Simulation summary

Calculations on tetragonal KNa3Cr2F12 (potassium sodium chromium fluoride) [P-4m2, tetragonal] with PBE+U yield a unit cell dimension a of 5.753 Å and a lattice constant c of 7.757 Å.

With PBEsol, we obtain for orthorhombic Au-Cu-Al compound AuCuAl4 [Cccm, orthorhombic] (under uniaxial strain of -2.4% in the [100] direction) a unit cell dimension a of 4.914 Å, a lattice parameter b of 8.794 Å, a lattice constant c of 8.679 Å, a calculated density of 6.525 g cm⁻³, a ⟨dNN⟩ of 2.570 Å and a shortest Cu–neighbor distance in the first coordination shell of 2.457 Å.